Formula; System; Method; Remark; Direct MPE hole capture cross section at 300 K (initial charge -1) [cm²]; Direct MPE hole capture cross section at 150 K (initial charge -1) [cm²]; Direct MPE hole capture cross section at 450 K (initial charge -1) [cm²]; C_p (300 K, direct multiphonon capture, defect charge q = -1 before capture) [cm³/s]; Local Arrhenius activation energy of the cross-section for capturing a hole at charge -1, near 300 K [eV]
4H-carborundum; magnesium–phosphorus defect pair (Mg_Si–P_C), on the quasi-cubic site of C and the quasi-cubic site of Si, net spin 1 μB at charge 0 and 0 μB at charge -1; HSE06 + one-dimensional multiphonon theory; "from an extrapolated curve; such values missed their lab check badly, and real capture can be far faster"; 1.3e-14; 2.1e-14; 1.2e-14; 1.2e-07; -0.01